DFT results

Y4GeSe3 (space group I4/mmm, no. 139) was studied in r2SCAN, where its shear modulus equals 50.5 GPa, its Young's modulus equals 125 GPa, its Poisson ratio equals 0.24, its density equals 5.66 g/cm³, its hydrostatic bulk modulus equals 78.8 GPa and its universal anisotropy index equals 0.95.
MoSn2 (space group I4/mcm, no. 140) was studied in r2SCAN, where its shear modulus equals 83.9 GPa, its Young's modulus equals 206 GPa, its Poisson ratio equals 0.23, its density equals 8.88 g/cm³, its hydrostatic bulk modulus equals 127 GPa and its universal anisotropy index equals 0.03.
Within r2SCAN, Ti8Bi2Te (space group C2/m, no. 12) is found to have a shear modulus of 50.2 GPa, a Young's modulus of 129 GPa, a Poisson ratio of 0.29, a density of 7.46 g/cm³, a hydrostatic bulk modulus of 101 GPa and a universal anisotropy index of 0.84.
Within r2SCAN, HfTaMo (space group Imma) is found to have a shear modulus of 63.8 GPa, a Young's modulus of 172 GPa, a Poisson ratio of 0.35, a density of 13.4 g/cm³, a hydrostatic bulk modulus of 185 GPa and a universal anisotropy index of 0.11.
HgGeS (space group P3m1) was studied in r²SCAN+rVV10, where its shear modulus equals 8.3 GPa, its Young's modulus equals 22.6 GPa, its Poisson ratio equals 0.35, its density equals 6.76 g/cm³, its hydrostatic bulk modulus equals 23.0 GPa and its universal anisotropy index equals 13.
Mg3Ir (space group P63cm) was studied in r2SCAN, where its shear modulus equals 34.9 GPa, its Young's modulus equals 91.6 GPa, its Poisson ratio equals 0.31, its density equals 6.02 g/cm³, its hydrostatic bulk modulus equals 81.3 GPa and its universal anisotropy index equals 0.23.
Within r2SCAN, Ca3La4 (space group I4/mmm, no. 139) is found to have a shear modulus of 12.0 GPa, a Young's modulus of 30.1 GPa, a Poisson ratio of 0.25, a density of 3.95 g/cm³, a hydrostatic bulk modulus of 20.3 GPa and a universal anisotropy index of 1.7.
C12H10Br2N2 (space group P2_1/c, no. 14) was studied in r²SCAN+rVV10, where its shear modulus equals 5.1 GPa, its Young's modulus equals 13.6 GPa, its Poisson ratio equals 0.33, its density equals 2.03 g/cm³, its hydrostatic bulk modulus equals 12.4 GPa and its universal anisotropy index equals 8.9.
Within r2SCAN, VPd6Ag (space group P4/mmm) is found to have a shear modulus of 56.6 GPa, a Young's modulus of 153 GPa, a Poisson ratio of 0.35, a density of 11.1 g/cm³, a hydrostatic bulk modulus of 171 GPa and a universal anisotropy index of 1.6.
Within r²SCAN+U, Ca3Fe2Si4O14 (space group C2/c) is found to have a shear modulus of 42.9 GPa, a Young's modulus of 113 GPa, a Poisson ratio of 0.32, a density of 3.48 g/cm³, a hydrostatic bulk modulus of 101 GPa and a universal anisotropy index of 2.4.
Within r²SCAN+rVV10, C12H13CdCl2N5 (space group P-1, no. 2) is found to have a shear modulus of 7.0 GPa, a Young's modulus of 18.3 GPa, a Poisson ratio of 0.31, a density of 1.97 g/cm³, a hydrostatic bulk modulus of 14.4 GPa and a universal anisotropy index of 1.6.
Within r²SCAN+rVV10, Sr3Sc2O5Br2 (space group I4/mmm, no. 139) is found to have a shear modulus of 43.2 GPa, a Young's modulus of 106 GPa, a Poisson ratio of 0.23, a density of 4.71 g/cm³, a hydrostatic bulk modulus of 53.1 GPa and a universal anisotropy index of 1.4.
Ta5VSb2 (space group P-4m2, no. 115) was studied in r2SCAN, where its shear modulus equals 89.6 GPa, its Young's modulus equals 233 GPa, its Poisson ratio equals 0.30, its density equals 14 g/cm³, its hydrostatic bulk modulus equals 196 GPa and its universal anisotropy index equals 0.66.
Experimentally, K2NaAlAs2 (Ibam) has a density of 2.85 g/cm³ (orthorhombic, X-ray density). K2NaAlAs2 (space group Ibam, no. 72) was studied in r²SCAN+rVV10, where its shear modulus equals 16.8 GPa, its Young's modulus equals 41.8 GPa, its Poisson ratio equals 0.24, its density equals 2.89 g/cm³, its hydrostatic bulk modulus equals 26.8 GPa and its universal anisotropy index equals 0.53.
Within r2SCAN, LaCuAu4Ga2 (space group R-3m) is found to have a shear modulus of 27.2 GPa, a Young's modulus of 75.0 GPa, a Poisson ratio of 0.38, a density of 12.3 g/cm³, a hydrostatic bulk modulus of 103 GPa and a universal anisotropy index of 1.3.
YAlC (space group Cmcm) was studied in r²SCAN+rVV10, where its shear modulus equals 76.8 GPa, its Young's modulus equals 187 GPa, its Poisson ratio equals 0.21, its density equals 4.35 g/cm³, its hydrostatic bulk modulus equals 105 GPa and its universal anisotropy index equals 1.5.